| crystal | symmetry | functional | nanoparticle formation energy at a size of 5 nm, from slabs relaxed only with a machine-learned interatomic potential [eV per atom] |
|---|---|---|---|
| Nb4N5 | I4/m | r2SCAN, with faces that PET-OMat relaxed and DFT didn't | -1.119 |
| fergusonite YNbO4 | C2/c | r2SCAN, with faces that PET-OMat relaxed and DFT didn't | -3.376 |
| SrCdOS | P6₃mc, #186 | r2SCAN, with faces that PET-OMat relaxed and DFT didn't | -1.804 |